DFT results

We ran r2SCAN on r2SCAN+rVV10 geometries on a surface O atom (bonded to H and Hf, and to Zn of the adsorbate; 0.2 Å above the adsorbate-free surface's top heavy atom) beside the adsorbed product of the step O-ZnEt* + H2O → O-Zn(OH)* + C2H6 (earlier: ZnEt2 binds at O-H and loses Et as C2H6) on (1̄11)-oriented monoclinic HfO₂ after surface hydroxylation (2.3 × 10¹⁴ terminal and 2.3 × 10¹⁴ bridging OH groups/cm²) (coverage 0.76 per nm²) (remark: the product may have lower forms) and found that its atoms-in-molecules (AIM) charge on O in the ground state is -1.31 e and its Bader charge on O in the core-hole state, including the charge of the hole is -0.85 e.
When an O atom (bonded to C and Hf, and to Mo of the surface; one of 3 alike) of intact adsorbed Hf(OtBu)4 on clean Mo(110) surface (coverage 0.65 per nm²) is calculated with r2SCAN on r2SCAN+rVV10 geometries, the atoms-in-molecules (AIM) charge on O in the ground state is -1.22 e, the Bader charge on O in the core-hole state, including the charge of the hole is -0.76 e, the screening electrons gained by the adsorbate with the core hole (Bader count, which overstates charge transfer) is 0.60 and the spread of the O 1s initial-state shifts across like atoms (highest minus lowest) is 0.24 eV.